{"compound": "α-Al2O3", "space_group": "R-3c", "system": "Zr on Al's site next to Zr on Al's site, charge +1, spin 1/2, about D3 symmetry, nucleus: O with 4 Al at 1.84 to 1.97 Å, 4.32 Å from the atom with the most spin, mean of 6 alike", "method": "PBEsol on HSE06 geometries", "isotropic hyperfine interaction with the oxygen-17 nucleus [MHz]": -1.04, "uniaxial hyperfine constant b of the oxygen-17 nucleus (A∥ = a + 2b) [MHz]": -0.20, "¹⁷O quadrupolar coupling constant CQ [MHz]": 2.05, "net spin within the atom's Voronoi cell [electrons]": 0.001}
{"compound": "ferroelectric orthorhombic hafnia", "system": "F atom occupying an O lattice site next to an Y atom occupying a Hf lattice site (F_O–Y_Hf), charge -1, spin 1/2, on the O site with 3 Hf at a mean 2.10 Å, about C1 symmetry, nucleus: O with 3 Hf at 2.05 to 2.17 Å and 1 Y at 2.91 Å, 2.17 Å from the atom with the most spin", "method": "r2SCAN on HSE06 geometries", "remark": "this charge is never the stable one; the electron may be partly the host's own; in a test radical the isotropic part was over 25% off the all-electron value", "isotropic hyperfine interaction with the oxygen-17 nucleus [MHz]": -16.5, "uniaxial hyperfine constant b of the oxygen-17 nucleus (A∥ = a + 2b) [MHz]": -5.79}
{"compound": "monoclinic zirconium dioxide", "space_group": "P21/c", "system": "Be atom occupying a Zr lattice site (Be_Zr), charge -1, spin 1/2, about C1 symmetry, nucleus: O with 3 Zr at 2.10 to 2.20 Å and 1 O at 2.19 Å, 2.19 Å from the atom with the most spin", "method": "DFT-HSE06", "remark": "this charge is never the stable one", "isotropic hyperfine interaction with the oxygen-17 nucleus [MHz]": -55.6, "uniaxial hyperfine constant b of the oxygen-17 nucleus (A∥ = a + 2b) [MHz]": -52.4, "¹⁷O quadrupolar coupling constant CQ [MHz]": -5.65, "EFG asymmetry (Vxx − Vyy)/Vzz": 0.40, "net spin within the atom's Voronoi cell [electrons]": 0.324, "s-orbital spin population in the atom's PAW sphere [electrons]": 0.009}
{"compound": "HfZrO4", "space_group": "Pc", "system": "Zn on Hf's site, polar orthorhombic phase, Hf and Zr in alternate (001) planes, charge -1, spin 1/2, about C1 symmetry, nucleus: O with 1 Hf at 2.00 Å, 1 Zr at 2.09 Å and 1 Zn at 2.16 Å, 2.68 Å from the atom with the most spin", "method": "PBEsol on HSE06 geometries", "remark": "this charge is never the stable one", "isotropic hyperfine interaction with the oxygen-17 nucleus [MHz]": -6.68, "uniaxial hyperfine constant b of the oxygen-17 nucleus (A∥ = a + 2b) [MHz]": -15.1, "net spin within the atom's Voronoi cell [electrons]": 0.097}
{"compound": "rutile GeO2", "space_group": "P42/mnm", "system": "Ru on Ge's site, charge +1, spin 3/2, about D2h symmetry, nucleus: O with 3 Ge at 1.88 to 1.91 Å, 3.45 Å from the atom with the most spin, mean of 4 alike", "method": "PBEsol on HSE06 geometries", "remark": "not a gapped ground state in this method", "isotropic hyperfine interaction with the oxygen-17 nucleus [MHz]": -3.04, "uniaxial hyperfine constant b of the oxygen-17 nucleus (A∥ = a + 2b) [MHz]": -0.80, "¹⁷O quadrupolar coupling constant CQ [MHz]": 7.95, "net spin within the atom's Voronoi cell [electrons]": 0.019}
{"compound": "low quartz (silicon dioxide)", "system": "interstitial Ir atom (Ir_i), charge 0, spin 1/2, about C1 symmetry, nucleus: O with 2 Si at 1.61 Å, 3.35 Å from the atom with the most spin", "method": "r2SCAN on HSE06 geometries", "remark": "in a test radical the isotropic part was over 25% off the all-electron value", "isotropic hyperfine interaction with the oxygen-17 nucleus [MHz]": -3.15, "uniaxial hyperfine constant b of the oxygen-17 nucleus (A∥ = a + 2b) [MHz]": -0.52}
{"compound": "hafnon (hafnium orthosilicate)", "system": "Fe atom occupying a Hf lattice site (Fe_Hf), charge 0, spin 3, about C1 symmetry, nucleus: O with 1 Si at 1.63 Å, 1 Fe at 1.99 Å and 1 Hf at 2.23 Å, 1.99 Å from the atom with the most spin, mean of 2 alike", "method": "r2SCAN on HSE06 geometries", "remark": "the ground state is unsure; in a test radical the isotropic part was over 25% off the all-electron value", "isotropic hyperfine interaction with the oxygen-17 nucleus [MHz]": -13.9, "uniaxial hyperfine constant b of the oxygen-17 nucleus (A∥ = a + 2b) [MHz]": -1.86}
{"compound": "beta-gallium(III) oxide", "space_group": "C2/m", "system": "S atom occupying an O lattice site next to a Zn atom occupying a Ga lattice site (S_O–Zn_Ga), charge 0, spin 1/2, on the Ga site with 4 O at a mean 1.84 Å and the O site with 3 Ga at a mean 1.91 Å, about Cs symmetry, nucleus: O with 3 Ga at 1.84 to 1.95 Å, 2.89 Å from the atom with the most spin, mean of 2 alike", "method": "PBEsol on HSE06 geometries", "remark": "this charge is never the stable one", "isotropic hyperfine interaction with the oxygen-17 nucleus [MHz]": -10.7, "uniaxial hyperfine constant b of the oxygen-17 nucleus (A∥ = a + 2b) [MHz]": -8.93, "¹⁷O quadrupolar coupling constant CQ [MHz]": 4.88, "net spin within the atom's Voronoi cell [electrons]": 0.056}